Within DFT-LDA, an antiparallel bilayer of SnSe2 midway between AbC AcB and AbC BaC stacking (at -4% biaxial strain, sites lettered from the bottom, anions in capitals) (remark: not checked against measurements) is found to have a stacking energy with respect to AbC AcB of 21.51 meV per unit cell and a vertical separation between the closest atomic planes of neighboring layers of 3.014 Å.
an antiparallel bilayer of PtSe2 midway between AbC AcB and AbC BaC stacking (at -2% biaxial strain, sites lettered from the bottom, anions in capitals) was studied in HSE06-D3(BJ) on r²SCAN+rVV10 geometries (remark: not checked against measurements; sensitive to the layer spacing, which this method didn't relax), where its stacking energy with respect to AbC AcB equals 41.22 meV per unit cell.
Within HSE06-D3(BJ) on r²SCAN+rVV10 geometries, antiparallel-stacked bilayer HfS2 (AbC CbA) (at +2% biaxial strain, sites lettered from the bottom, anions in capitals) (remark: not checked against measurements; sensitive to the layer spacing, which this method didn't relax) is found to have a stacking energy with respect to AbC AcB of 98.06 meV per unit cell.
an antiparallel bilayer of ZrSe2 in AbC CbA stacking (sites lettered from the bottom, anions in capitals) was studied in rev-vdW-DF2 (remark: not checked against measurements; sensitive to the choice of valence shells), where its stacking energy with respect to AbC AcB equals 68.88 meV per unit cell and its vertical separation between the closest atomic planes of neighboring layers equals 3.564 Å.